CdCr2Te4 (Fd-3m); r²SCAN; G-modulus 23 GPa; elastic modulus 60 GPa
MgTe (#216); r2SCAN+rVV10; G-modulus 13 GPa; elastic modulus 36 GPa
TaO (Pm-3m); r²SCAN; G-modulus 180 GPa; elastic modulus 446 GPa
Ba$_{5}$YO$_{6}$ (#12); r²SCAN; G-modulus 42 GPa; elastic modulus 107 GPa
IrO$_{3}$ (#167); r²SCAN; G-modulus 102 GPa; elastic modulus 244 GPa
Ba$_{2}$CdTaO$_{6}$ (#225); r²SCAN; G-modulus 58 GPa; elastic modulus 151 GPa
Zr$_{4}$CoNi (#97); PBEsol; G-modulus 28 GPa; elastic modulus 79 GPa
Cs$_{2}$ZnAlAs$_{2}$I (#119); r²SCAN; G-modulus 18 GPa; elastic modulus 44 GPa
TiO$_{2}$ (#12); r²SCAN; G-modulus 46 GPa; elastic modulus 119 GPa [observed: TiO2 (phase not stated): Young's modulus 290 GPa (ceramic); TiO2 (rutile, P42/mnm): shear modulus 115 GPa]
Ti$_{2}$Nb$_{7}$O$_{9}$ (#123); r2SCAN+U; G-modulus 145 GPa; elastic modulus 363 GPa
CuGaSi$_{2}$N$_{4}$ (#7); r2SCAN+rVV10; G-modulus 124 GPa; elastic modulus 314 GPa
In2Ga3O7 (P63/mmc); r²SCAN; G-modulus 53 GPa; elastic modulus 139 GPa